{"compound": "CsRbBr2F2", "space_group": "I4mm", "method": "hybrid DFT (HSE06)", "computed lowest direct bandgap [eV]": 3.889, "Hill shear modulus [GPa]": 5.94, "E_VRH [GPa]": 15.94, "elastic tensor component C11 [GPa]": 25.96, "elastic tensor component C12 [GPa]": 10.17, "elastic tensor component C13 [GPa]": 10.94}
{"compound": "GeTe2", "space_group": "P21/c", "system": "at 6 GPa", "method": "DFT (LDA)", "remark": "without LO-TO splitting", "highest optical phonon frequency at Γ [1/cm]": 235}
{"compound": "YNiP₂", "space_group": "I4̄m2", "method": "TM", "formation energy from the elements [eV per atom]": -1.08}
{"compound": "Y₂BiO₂", "space_group": "I4/mmm", "system": "+4.5% strain along the [100] axis, no transverse cell relaxation", "method": "PET-OMat-S (machine-learned potential)", "lowest zone-centre optic mode frequency (negative when imaginary) [1/cm]": 49.59}
{"compound": "Sr3CaSe8", "space_group": "P2", "system": "+2.4% uniaxial strain along [001], other dimensions held", "method": "PET-MAD-S 1.6+D3(BJ) (machine-learned potential)", "remark": "without LO-TO splitting", "highest optical phonon frequency at Γ [1/cm]": 254}
{"compound": "Hf₂MoRu", "space_group": "P4/mmm", "method": "DFT-PBEsol", "volume [Å3/atom]": 17.0}
{"compound": "Rb₂VF₄", "space_group": "I4/mmm", "system": "-0.5% biaxial strain parallel to (001)", "method": "WC", "largest local magnetic moment (spin contribution) [Bohr magnetons]": 2.667}
{"compound": "Hf4CN3", "space_group": "P-3m1", "method": "PET-OMat-S (machine-learned potential)", "remark": "without LO-TO splitting", "highest optical phonon frequency at Γ [1/cm]": 673}
{"compound": "W2RuAg", "space_group": "Cmmm", "method": "PET-OMAD-S (machine-learned potential)", "lowest zone-centre optic mode frequency (negative when imaginary) [1/cm]": 50.84}
{"compound": "Ti₂RhPtGa₂", "space_group": "P6̄m2", "method": "SevenNet-l3i5 (machine-learned potential)", "incompressibility [GPa]": 171}
{"compound": "La₃TaO₇", "space_group": "C222₁", "method": "DFT (r2SCAN)", "volume [Å3/atom]": 15.2}
{"compound": "LiBeZrAu", "space_group": "F4̄3m", "method": "SCAN+rVV10", "remark": "doubtful", "directionally averaged hole effective mass (harmonic mean) [m_0]": 1.117}
{"compound": "TiAg₅", "space_group": "P6̄2m", "method": "hybrid DFT (HSE06)", "volume [Å3/atom]": 17.3}
{"compound": "IrNiPb₄", "space_group": "P4/mmm", "method": "PET-OMat-S (machine-learned potential)", "elastic tensor component C44 [GPa]": 5.90, "νH": 0.403, "longitudinal wave velocity of the polycrystalline aggregate [km s⁻¹]": 2.614, "shear sound speed (polycrystalline) [km s⁻¹]": 1.052, "θD^el [K]": 121.8}
{"compound": "HfZrPtSe₆", "space_group": "P3m1", "system": "+0.5% biaxial strain parallel to (0001)", "method": "rVV10", "lowest zone-centre optic mode frequency (negative when imaginary) [1/cm]": 20.49}
{"compound": "SrSc₂O₄", "space_group": "Cmcm", "method": "DFT-PBEsol", "lowest zone-centre optic mode frequency (negative when imaginary) [1/cm]": 94.71, "Tr(κL)/3 at 300 K [W/mK]": 8.020, "κl,avg (300 K, no isotope scattering) [W/mK]": 8.039}
{"compound": "Sr₂Ta₂O₇", "space_group": "Cmcm", "system": "shear strain of +2.25% between the [100] and [001] directions", "method": "DFT-PBEsol", "remark": "without LO-TO splitting", "highest optical phonon frequency at Γ [1/cm]": 865}
{"compound": "ordered Mg₀.₅Hg₀.₅Se", "space_group": "P4̄m2", "system": "+2.4% biaxial strain parallel to (001)", "method": "DFT (r2SCAN)", "volume [Å3/atom]": 28.1}
{"compound": "CsCl-type FeSi", "system": "+2% biaxial strain parallel to (001)", "method": "HISS", "lowest zone-centre optic mode frequency (negative when imaginary) [1/cm]": 312.6}
{"compound": "Ca₂MgPd₂", "space_group": "Immm", "method": "DFT (r2SCAN)", "formation energy from the elements [eV per atom]": -0.66}
{"compound": "In₄As₂NP", "space_group": "Cm", "system": "+3% strain along the [001] axis, no transverse cell relaxation", "method": "LAK", "computed VBM–CBM gap [eV]": 0.00}
{"compound": "AuGaO2", "space_group": "R-3m", "method": "DFT-PBEsol", "remark": "without LO-TO splitting", "highest optical phonon frequency at Γ [1/cm]": 658}
{"compound": "ZrNbTi₂Si₄", "space_group": "Pm", "method": "HISS", "electronic density of states near the Fermi level (within about 0.2 eV) [states/eV per atom]": 0.360}
{"compound": "Co₂GaGe", "space_group": "Fm3̄m", "system": "+4.5% biaxial strain parallel to (001)", "method": "TM", "computed VBM–CBM gap [eV]": 0.00}
{"compound": "ordered Cs₀.₅Rb₀.₅LiSe", "space_group": "P4mm", "method": "WC", "computed VBM–CBM gap [eV]": 2.36}
{"compound": "Cs₆OSe₂", "space_group": "P3̄m1", "method": "DFT (r2SCAN)", "density [g/cm3]": 4.632, "mean nearest-neighbour distance [angstrom]": 3.027, "cell length a [angstrom]": 8.038, "unit-cell parameter c [angstrom]": 6.224, "⟨d⟩ from the Se site to its 12 NNs [angstrom]": 3.920}
{"compound": "Li2ScGaSe4", "space_group": "I-4", "method": "MACE-MPA-0 (machine-learned potential)", "volume [Å3/atom]": 25.7}
{"compound": "ordered K₁.₅Na₀.₅Mo₀.₅W₀.₅O₄", "space_group": "P3m1", "method": "DFT (r2SCAN)", "mean high-frequency relative permittivity": 2.619, "n_avg (long-wavelength limit, mean over directions)": 1.618, "birefringence Δn (ne − no)": 0.031}
{"compound": "Mn2GeS4", "space_group": "I-42m", "method": "DFT (r2SCAN)", "remark": "doubtful: it relaxed to a cell whose proportions differ from the given one's by over 8%; without LO-TO splitting", "highest optical phonon frequency at Γ [1/cm]": 381}
{"compound": "BaZn₂GeAl", "space_group": "I4mm", "method": "SevenNet-0 (machine-learned potential)", "remark": "doubtful: it relaxed to a cell whose proportions differ from the given one's by over 8%", "elastic tensor component C44 [GPa]": 13.69, "νH": 0.362, "longitudinal wave velocity of the polycrystalline aggregate [km s⁻¹]": 3.343, "shear sound speed (polycrystalline) [km s⁻¹]": 1.553, "θD^el [K]": 183.8}
{"compound": "VNi", "space_group": "P4/mmm", "method": "SOGGA11", "remark": "without LO-TO splitting", "highest optical phonon frequency at Γ [1/cm]": 254}
{"compound": "Ba₂CuNiO₄", "space_group": "C2/m", "method": "DFT (r2SCAN)", "volume [Å3/atom]": 15.9}